DFT results

When Ag<sub>4</sub>ScZr<sub>3</sub> (space group I4mm, tetragonal) is calculated with r2SCAN+SOC, the formation energy per atom is -0.16 eV/atom.

When In<sub>2</sub>OSc<sub>2</sub> (space group R-3m, rhombohedral) is calculated with MACE-MPA-0 (machine-learned potential), the formation energy per atom is -1.35 eV/atom.

We ran DFT-r2SCAN on Li<sub>2</sub>RhSb (space group F-43m, cubic) and found that its formation energy per atom is -0.60 eV/atom.

When AlB<sub>4</sub>N<sub>4</sub>P (space group R3m, rhombohedral) is calculated with DFT (LDA) (remark: doubtful: it includes the strain energy of another functional's geometry), the formation energy per atom is -0.98 eV/atom.

We ran DFT (LDA) on Ag<sub>2</sub>O<sub>5</sub>Sc<sub>2</sub>Se<sub>2</sub>Sr<sub>3</sub> (space group I4/mmm, tetragonal) (remark: doubtful: it includes the strain energy of another functional's geometry) and found that its formation energy per atom is -2.65 eV/atom.

We ran mBEEF on Ag<sub>2</sub>SbTe (space group P-6m2, hexagonal) and found that its formation energy per atom is 0.01 eV/atom.

We ran SevenNet-l3i5 (machine-learned potential) on YIn2AlN4 (space group Pm) and found that its formation energy per atom is -0.64 eV/atom.

When AgAuPtTi (space group I-4m2, tetragonal) is calculated with DFT-HSE06, the formation energy per atom is -0.41 eV/atom.